Simulation summary

When Pb₄HgSe₂Te₃ (I4mm) is calculated with PET-OMat-S (machine-learned potential), the atomic volume is 32.7 A^3/atom.
We ran MACE-MPA-0 (machine-learned potential) on In₂Ge₂Te₇ (C2/m) and found that its atomic volume is 38.4 A^3/atom.